reaction Hf(CH3O)(MeCp)2(NH)* + H* → Hf(MeCp)2(NH)* + CH3OH* on Hf/N-terminated HfN(100) by rev-vdW-DF2 (remark: this method missed its lab check; a much lower path may exist; only an estimate, as no saddle converged) -> E_a relative to separately adsorbed reactants 2.92 eV
the reaction MoCp(CO)2(NO)* → Mo(cyclo[CCHCHCHCH])(CO)2(NO)* + H* on Mo(321) precovered with 1.8 (Cp) per nm², 1.67 nm² cell by harmonic transition-state theory on rev-vdW-DF2 (remark: this method missed its lab check on clean surfaces' barriers; may be too fast, as any rise to the separated fragments isn't counted) -> common logarithm of the reaction probability per surface collision from the gas phase at 300 °C, layer blocking not included 0.0
CuAu-I ordered GaInAs2 (P-4m2), Sn at the In position adjacent to Zn at the Ga position (SnIn–ZnGa), an ordered alloy, in its lowest form at each charge by HSE06 (remark: not checked against measurements) -> ΔE^f (q = 0, hydrostatic, ΔV/V_0 = -1.5%) 2 meV, ΔE^f (q = 0, hydrostatic, ΔV/V_0 = +1.5%) -3 meV, formation energy at -2% (001) biaxial strain relative to the unstrained crystal, q = 0 31 meV, formation energy at +2% (001) biaxial strain relative to the unstrained crystal, q = 0 -33 meV, formation-energy shift for charge state 0 at -1% strain under uniaxial stress along [100] of the tetragonal cell 8 meV, formation-energy shift for charge state 0 at +1% strain under uniaxial stress along [100] of the tetragonal cell -8 meV
low-cristobalite SiO2(101) carrying 4.9 single silanol (≡Si–OH) sites per nm², etch step (*CH2)SiF(CH3)2 + HF(g) + NH3(g) → *CH3 + NH3(g) + SiF2(CH3)2(g) (HF breaking the last Si-C back bond, with NH3 as the proton's relay), 1.63 nm² cell by transition-state theory on RPBE//r2SCAN+rVV10 (remark: r2SCAN+rVV10 missed its lab check on barriers; a higher saddle may lie on the way; this method's largest rise lies between other states) -> log10 k (k in s⁻¹, reaction from the adsorbed state, 25 °C) -17.8, log10 k (k in s⁻¹, reaction from the adsorbed state, 250 °C) -4.8, log10 k (k in s⁻¹, reaction from the adsorbed state, 600 °C) 2.0
monoclinic hafnium oxide (P2_1/c), F at the O position adjacent to Nb at the Hf position (FO–NbHf), charge -1, spin 1/2, on the O site with 3 Hf at a mean 2.08 Å, about C1 symmetry, nucleus: Hf with 7 O at 2.04 to 2.29 Å, 3.31 Å from the atom with the most spin by r2SCAN on HSE06 geometries (remark: this charge is never the stable one) -> site spin magnetisation (Voronoi-cell integration) -0.005 electrons
Al (aluminum) (Fm-3m), Cu on one Al site paired with S displaced from the center of a second, vacant Al site, 108-site supercell by RPBE on rescaled r2SCAN geometries (remark: the same calculation in r2SCAN missed its lab check on indium's pairs in Cu and Ag; may include binding to the vacancy beside S; may not be converged with the k-mesh) -> maximum binding energy among the configurations examined (attraction positive) 0.052 eV
SiO2 on Si0.5Ge0.5(001) pseudomorphic to Si, Si dangling bond (backed by two Si and one Ge, a centre of the Pb family) near the interface, 0.9 Å into the Si0.5Ge0.5 from interface 1, total charge 0, reaction: Si-Cl + H2O → Si-OH + HCl by r2SCAN+rVV10 (remark: one path at one site in one model; not checked against measurements) -> energy of the initial state with respect to a lone neutral passivated site and a free H2O molecule -0.14 eV, transition-state energy relative to the isolated neutral passivated site and gas-phase H2O 0.52 eV, final-state energy E_FS measured from the neutral passivated site and gas-phase H2O at infinite separation 0.34 eV
Ge-H bond cleavage of cluster Ge(SiH3)3-H (SiGe model) by F⁻(aq) with NH4⁺(aq), 3 further explicit waters, etchant at 1 mol/L, its parts already together, direct path with no adduct by ωB97M-V/SMD//B3LYP-D4 (remark: this method missed its lab check; ωB97M-V's barriers for Ge and SiGe are far above those from measured etch rates) -> gas-phase electronic component of the free-energy barrier at 25 °C 97.4 kJ/mol, continuum solvation contribution to ΔG‡ at 25 °C 11.3 kJ/mol, ZPE contribution to ΔG‡ at 25 °C -4.6 kJ/mol, thermal enthalpy contribution to ΔG‡ at 25 °C 4.2 kJ/mol, entropy term (-TΔS) of the free energy barrier at 25 °C 44.1 kJ/mol
fluorinated bixbyite In2O3(111), with 3.4 bridging F per nm², recoil ejection of F from the surface, kick along the outward normal to the F atom, which has 3 F-In bonds to the surface and lies 0.32 Å below the highest atom, 1.78 nm² cell at 0 K by HSE06 on r2SCAN geometries (remark: not checked against measurements) -> unrelaxed binding energy of F (cost of removal as a neutral atom, all atoms fixed) 5.58 eV
amorphous indium gallium zinc oxide with an atomic ratio of In:Ga:Zn = 2:3:1, O atom (bonded to 2 In and 1 Ga; 3.45 Å from the defect) at an O vacancy holding one H (charge +1; as H on metal; the missing O was bonded to 2 In and 2 Ga; nearest metals Ga at 1.9 Å, Ga at 2.4 Å, In at 2.4 Å, In at 2.8 Å and In at 3.4 Å) by LAK on r2SCAN geometries (remark: such values missed their lab check; a learned potential made the glass) -> ¹⁷O NMR quadrupolar coupling parameter C_Q 4.42 MHz
amorphous ZrF4, ligand transfer F* + TiCl4 → Cl* + TiFCl3, which hands Cl to a top Zr atom (originally bonded to 6 F), 1.39 nm² cell by transition-state theory on HSE06-D3(BJ)//r2SCAN+rVV10 (remark: r2SCAN+rVV10 missed its lab check on barriers; a higher saddle may lie on the way; one site of one small amorphous model; the products lie above the transition state) -> log10 r (r in s⁻¹ per free site) from the gas phase at 1 Torr, 350 °C 4.1
bare, unpassivated (101) surface of the anatase polymorph of TiO2, surface Ti atom (bonded to 5 O, and to N of the adsorbate; 0.7 Å below the adsorbate-free surface's top heavy atom; one of 2 alike) beside intact adsorbed SiH(NMe2)3, coverage 0.86 per nm² by HSE06 ΔSCF on r2SCAN+rVV10 geometries (remark: its lab check passed, but had no case like this; at best metastable, as a reacted form is lower; less sure, as electrons probably drifted into a level that the hole pulls down; less sure for a transition metal in a compound) -> titanium 2p3/2 core-electron binding energy shift (ΔCEBE) from the same level in the substrate -0.12 eV
regular Si atom (as a self-trapping site) near the interface of SiO2 on Si3N4, 5.4 Å into the amorphous Si3N4 from interface 1, at a site bonded to 4 N, Fermi level at the VBM of amorphous Si3N4 by r2SCAN (remark: one site in one model; the carrier is trapped on other atoms nearby; not checked against measurements) -> E_f(q = -1) relative to the neutral as-built site 2.56 eV
fcc Cu Σ17(410)[001] STGB with a solute W atom, one solute atom per 0.79 nm² by r2SCAN (remark: not checked against measurements) -> E(solute at its as-cleaved free-surface site) − E(solute on a substitutional site in bulk Cu) 0.82 eV
amorphous SiO2 containing one OH for every six silicon atoms (simulated as Si36O75H6), reaction Si-OH + HBr → Si-Br + H2O of one molecule with one Si-OH bond, mean over 3 typical bonds by r2SCAN+rVV10 (remark: barely checked against measurements; the glass is a bond-switching model; probably about 0.2 eV too low, to judge by coupled cluster on molecules; a higher saddle may lie on the way; at some sites a higher saddle may lie on the way) -> activation energy E_a from the lowest-energy pre-reaction state at the bond 0.98 eV
Ni2Al3 (P-3m1), interstitial Ru next to a vacancy of Al, vacancy on the 2d Al site, in a hole beside the vacant site by RPBE (remark: not checked against measurements) -> formation energy relative to that of Ru on Al's site, at the 2d Al site -0.16 eV, relative formation energy of Ru (most stable site = 0) under extreme Ni-rich conditions, at which a native defect forms at no energy cost 2.06 eV, relative formation energy of Ru (most stable site = 0) under extreme Al-rich conditions, at which a native defect forms at no energy cost 2.90 eV, formation energy relative to the most stable Ru site, at the midpoint of the chemical potential range 2.36 eV
gas-phase dissociative electron attachment e⁻ + Ti(OMe)4(SMe2) → Ti(OMe)3(SMe2)⁻ (as loosely held pieces) + OCH3 by r2SCAN-D4//ωB97X-D3(BJ) (remark: not checked against measurements) -> thermochemical threshold at 0 K 4.10 eV
beta-gallium oxide, N at the O position adjacent to an interstitial H atom (N_{O}–H_{i}), on the O site with 3 Ga neighbours at a mean 1.91 Å, net spin 1 μB at charge +3 and 0 μB at charge +2, in a metastable form at charge +2 by HSE06 + one-dimensional multiphonon theory (remark: the pair isn't bound at some charges; the host also self-traps holes; the repulsion is overstated; such values missed their lab check badly, and real capture can be far faster) -> σ_p(T = 300 K) for direct multiphonon capture of a hole at a defect of charge +2 4.7e-24 cm², σ_p(T = 450 K) for direct multiphonon capture of a hole at a defect of charge +2 6.4e-23 cm², hole capture coefficient C_p at 300 K by direct multiphonon capture, initial charge state +2 2.8e-17 cm³/s, activation energy of the hole capture cross section near 300 K for charge state +2 0.18 eV
OH⁻-induced splitting of the Si–N bond of the water-solvated silicon nitride cluster Si(OH)3-NHSiH3, 4 further explicit waters, etchant at 1 mol/L, associative path by ωB97M-V/C-PCM//B3LYP-D4 (remark: this method missed its lab check) -> Gibbs free energy of association of the separated reactants into the reactant complex at 25 °C -17.7 kJ/mol, G_rel of the Si–O bond-forming, H-transfer transition state TS1 (25 °C, zero at separated reactants) 41.8 kJ/mol, Gibbs energy change from the separated reactants to the first intermediate (adduct) at 25 °C 12.2 kJ/mol, relative Gibbs energy of TS2 (hydrogen transfer, 25 °C, separated reactants as zero) 43.3 kJ/mol, second-intermediate free energy referenced to the free reactants (adduct, 25 °C) 29.1 kJ/mol, product-complex free energy at 25 °C, referenced to the free reactants -43.5 kJ/mol
AlH3I on η2-CuAl(001) with mixed Al/Cu termination (cell axes ordered b < c < a) by optB88-vdW//rev-vdW-DF2 (remark: the same calculation in rev-vdW-DF2 missed its lab check) -> formation energy relative to Al(s), HI(g) and H2(g) -2.95 eV
Ga vacancy near the interface between Al2SiO5 and GaN(0001), 6.1 Å into the GaN from interface 1, the Ga face, (0001), of GaN against Al2SiO5, at a site bonded to 4 N by HSE06 (remark: one site in one model; a broken-symmetry spin state; this method missed its lab check) -> effective electron correlation energy, U_eff, of the defect in charge state 0 0.65 eV
SiH3CH3 adsorbed on Ni/Si-terminated NiSi(111) precovered with 1.9 (Cp) per nm², 1.54 nm² cell by RPBE//rev-vdW-DF2 (remark: the same calculation in rev-vdW-DF2 missed its lab check on clean surfaces; an adsorbed state may be short-lived; the clean surface's cell may differ in width) -> coverage-induced change in adsorption energy from the clean surface (positive if weaker) -0.05 eV
interstitial F in a non-crystalline In-Ga-Zn mixed oxide (In:Ga:Zn = 3:1:1 by moles of metal) by HSE06 (relaxed in HSE06) (remark: a learned potential made the glass; not checked against measurements; a lower hop is often missed; one hop doesn't show how mobile it is) -> σ(E_m,min) over sites, F single hop, q = -1 0.29 eV
Pca2_1 Hf0.5Zr0.5O2 (001) slab in vacuum (6 cation layers), polar axis c, Hf and Zr in alternate planes, 1×2 cell, with 1 × (OH⁻ added on the positive face and H⁺ added on the negative face) per 53 Å² cell by r2SCAN on r2SCAN+rVV10 geometries (remark: not checked against measurements; includes the effect of the field from its faces' net charge; rough, as the bare film leaves this phase) -> ΔE_rxn per pair of charges added to the faces (clean-slab reference, H2O consumed, exothermic if negative) 0.285 eV